Calculated properties

With r2SCAN, we obtain for tin diffusion via vacancies in TiRu (space group Pm-3m) (replacing titanium, with a titanium-site vacancy as its partner) a net atomic charge of Sn from Bader analysis, lowest-energy state of 0.35 e, a μ(Sn) in the lowest-energy state of 0 μB, a relaxation volume in the lowest-energy state of -1.8 Å3, a shortest Sn–Ru interatomic distance in the most stable configuration of 2.68 angstrom and a shortest Sn–Ti interatomic distance in the most stable configuration of 3.05 angstrom.